Within r2SCAN, an In atom (neighbours O at 2.06, 2.07, 2.07 and 2.08 Å; nearest metal In at 3.26 Å; 2.54 Å from the defect) at an O vacancy (charge +1; the missing O was bonded to 4 In; nearest metals In at 2.2 Å, In at 2.3 Å, In at 2.5 Å, In at 2.5 Å and Ga at 3.5 Å) in low-density a-InGaZnO4 model with ρ = 5.53 g·cm⁻³ (remark: a learned potential made the glass; this form is never the stable one in HSE06) is found to have a net s spin on the atom (in its PAW sphere) of 0.002 electrons, a net p spin on the atom (in its PAW sphere) of -0.001 electrons and a net d spin on the atom (in its PAW sphere) of 0.000 electrons.
the gas-phase dissociation Ta(NtBu)(NH2)⁺ → Ta(NtBu)⁺ + NH2 was studied in ωB97M-V//ωB97X-D3(BJ) (remark: not checked against measurements; a ground state's spin is unsure; spin-contaminated), where its dissociation energy at 0 K equals 4.57 eV.
Within transition-state theory on ωB97M-V//r²SCAN+rVV10, the reaction O-H* + GaMe3 → O-GaMe2* + CH4 (first ligand exchange) on hydroxylated α-cristobalite SiO2(101) with 4.9 single silanols per nm² (1.63 nm² surface cell) (remark: r2SCAN+rVV10 missed its lab check on barriers) is found to have a log10 of the rate of crossing the barrier in s⁻¹ (from the gas at 1 Torr, per free site, 100 °C) of -0.6, a log10 of the rate of crossing the barrier in s⁻¹ (from the gas at 1 Torr, per free site, 200 °C) of -0.4, a log10 of the rate of crossing the barrier in s⁻¹ (from the gas at 1 Torr, per free site, 300 °C) of -0.2, a log10 of the rate of crossing the barrier in s⁻¹ (from the gas at 1 Torr, per free site, 400 °C) of -0.1, a log10 of the rate constant of crossing the barrier in s⁻¹ (from the adsorbed state, 100 °C) of 2.3 and a log10 of the rate constant of crossing the barrier in s⁻¹ (from the adsorbed state, 200 °C) of 4.6.
Within r²SCAN ΔSCF on r²SCAN+rVV10 geometries, a Cl atom (bonded to 3 Ru of the surface; one of 2 alike) of reacted GaCl3 (split into ClGa (on Ru) and 2 × Cl (on Ru)) on 0.25 ML O(hcp)/Ru(0001)-(2×2) (adsorption density 0.99 nm⁻²) (remark: its lab check passed, but had no case like this; other products may be lower) is found to have a core-level Cl 2p3/2 binding energy (from the Fermi level, calibrated to one measured line) of 198.62 eV.
Within HSE06, Ni replacing Hf in monoclinic HfO2 (ground-state configuration in each charge state) (remark: the spin is unsure; not checked against measurements) is found to have a transition level above valence band (-1/-2) of 1.43 eV, a pressure coefficient of the transition level's height above the valence band (-1/-2) of 24 meV/GPa and a pressure coefficient of the transition level's depth below the conduction band (-1/-2) of -24 meV/GPa.
Within RPBE on rescaled rev-vdW-DF2 geometries, the B_Co defect 0.1 Å beneath the Co/Si-terminated (100) surface of CoSi (remark: the same calculation in rev-vdW-DF2 missed its lab check on pure metals) is found to have a segregation energy (from the like site 4.3 Å deep, negative if this site is favored) of -1.87 eV.
Within r²SCAN+rVV10, a vacancy of Se beside a vacancy of Se across the layer in free-standing monolayer 2H-WSe2 (remark: not checked against measurements) is found to have a binding energy (positive if they attract) (between neutral defects) of 0.52 eV.
Within rev-vdW-DF2, the reaction MoOBr* → MoO* + Br* on Si-terminated tetragonal MoSi2(112) (remark: this method puts whole depositions too far uphill) is found to have a reaction energy (each species adsorbed separately) of 0.20 eV.
Within PBEsol ΔSCF on r²SCAN+rVV10 geometries, a surface Mo atom (bonded to 10 Mo, and to 2 F of the adsorbate; 0.1 Å above the adsorbate-free surface's top heavy atom) beside reacted F2 (split into 2 × F (on Mo)) on Mo(110) (clean surface) (adsorption density 0.89 nm⁻²) (remark: its lab check passed, but had no case like this; other products may be lower) is found to have a core-level Mo 3d5/2 binding energy (from the Fermi level, calibrated to one measured line) of 228.01 eV and a core-level Mo 3d5/2 binding-energy shift (relative to the substrate's own line) of 0.12 eV.
the gas-phase dissociative ionization e⁻ + ZrMe(OMe) → ZrMe + OCH3⁺ (rearranged) + 2 e⁻ was studied in B2GP-PLYP-D3(BJ)//ωB97X-D3(BJ) (remark: not checked against measurements; a ground state's spin is unsure; spin-contaminated), where its thermochemical threshold energy at 0 K equals 12.27 eV.
one Bi atom on a free-standing graphene membrane with a H-terminated nanopore made by removing one six-membered ring, with 6 rim atoms bearing one H each was studied in RPBE on r²SCAN+rVV10 geometries (remark: not checked against measurements; assumes that the spin changes freely), where its barrier to pass through the sheet from where it lands equals 1.95 eV.
Within PBEsol, the band of the umbrella of CH3 bonded to Si (one mode per cell) at the reacting site after the step SiH3CH3(g) → SiH2CH3* + H* (at an adatom and the nearest rest atom (bare Si and bare Si)) on clean Si(111)-2×2 with adatoms (cell area 1.5 nm²) (remark: not checked against measurements; the product may have lower forms; rough, from few k-points) is found to have an infrared intensity (per cell, summed over both in-plane directions) of 0.4 km/mol.